DFT results

Formula; Method; Formation energy [eV/atom]; expt.
B2 HoRh; HSEsol; -1.1; formation enthalpy -174 kJ/mol, or -0.904 eV/atom (298 K, high temperature calorimetry)